DFT results

With PBEsol with a finer k-mesh on r2SCAN+rVV10 geometries, we obtain for a shorted capacitor of polar (Pca21) Hf0.5Zr0.5O2 (111) between Ir(111) electrodes (6 cation planes thick, ordered alloy, fcc Ir strained to fit the film, abrupt single-domain model, polarization counted from cubic fluorite, polarized from bottom to top, with one O vacancy in the outermost layer at the bottom interface, one per 45 Å², neutral cell) (remark: not checked against measurements) an E_f(vacancy) (vs. O₂ at 0 K, uncorrected) of 2.73 eV.
With LDA on r2SCAN+rVV10 geometries, we obtain for ferroelectric orthorhombic (Pca2_1) Hf₀.₅Zr₀.₅O₂(111) sandwiched between short-circuited Pt(111) electrodes (6 cation planes thick, ordered alloy, fcc Pt strained to fit the film, abrupt single-domain model, polarization counted from cubic fluorite, polarized from bottom to top, with one O vacancy just under cation plane 2 from the bottom (by its place in the cubic fluorite), on a site that is fourfold in the bulk, one per 45 Å², neutral cell) (remark: not checked against measurements; an electrode reconstructed; includes a local reversal of the film's polarization) an E_f(vacancy) (vs. O₂ at 0 K, uncorrected) of 3.86 eV.